Simulation summary

C8H6O6Pb in P-1 / r²SCAN+rVV10 / convex hull distance ΔE_hull 140 meV per atom / cohesive energy 5.25 eV/atom / mass density 3.30 g/cm3 / SOC-corrected formation energy -0.666 eV/atom
CsLa2AgSe4 in Cmcm / r²SCAN+rVV10 shifted to the HSE06 gap / n_∞ 2.44 / optical permittivity ε_opt 5.97 / index of refraction at 589 nm 2.65 / Δn (long-wavelength limit) 0.068 / birefringence at 589 nm 0.088 / photon energy at which the direct absorption coefficient reaches 1 μm⁻¹ 3.03 eV
Pt5Ag in P4/mmm / r2SCAN meta-GGA / logarithmic derivative of the magnetic moment with respect to volume 12.7 / bulk modulus B 224 GPa
Rb2TlCrBr6 in P21/c / r²SCAN+U+rVV10 / ΔE_f -1.39 eV/atom